Within PBEsol+SOC, Co2Si (space group Fm-3m, cubic) is found to have a magnetization M of 0.15 Bohr magnetons per atom.
FeRhCoSi (space group F-43m) was studied in OFR2, where its magnetization M equals 1.26 Bohr magnetons per atom.
Nb3CrC4 (space group Pm-3m, cubic) ((001) in-plane biaxial strain of -1%) was studied in HSE06 hybrid DFT, where its magnetization M equals 0.29 Bohr magnetons per atom.
Within HSEsol, CrLi8 (space group I4/mmm, tetragonal) is found to have a magnetization M of 0.57 Bohr magnetons per atom.
Within DFT (PBEsol), Mn2As (space group P4/nmm, tetragonal) (under uniaxial strain of +3% in the [100] direction, other dimensions fixed) is found to have a magnetization M of 1.65 Bohr magnetons per atom.
TiIrCoAl (space group F-43m, cubic) (at 8 GPa) was studied in DFT (PBEsol), where its magnetization M equals 0.25 Bohr magnetons per atom.
YFe2S3 (space group P-3m1) was studied in r2SCAN meta-GGA (remark: not the ground state), where its magnetization M equals 1.17 Bohr magnetons per atom.
Within optPBE-vdW, Gd3GaC (space group Pm-3m, cubic) is found to have a magnetization M of 4.24 Bohr magnetons per atom.
CrZrCN (space group R3m, rhombohedral) was studied in rVV10 (remark: not the ground state), where its magnetization M equals 0.60 Bohr magnetons per atom.
Within LDA+U, GdCo3B2 (space group P6/mmm, hexagonal) is found to have a magnetization M of 1.17 Bohr magnetons per atom. In experiments on it, the saturation moment per atom is 1.08 μB.
Within r2SCAN meta-GGA, Ca2Mn4N2AsP (space group Amm2, orthorhombic) (remark: not the ground state) is found to have a magnetization M of 1.13 Bohr magnetons per atom.
Within r2SCAN meta-GGA, Mn2InGe (space group I4mm, tetragonal) is found to have a magnetization M of 1.73 Bohr magnetons per atom.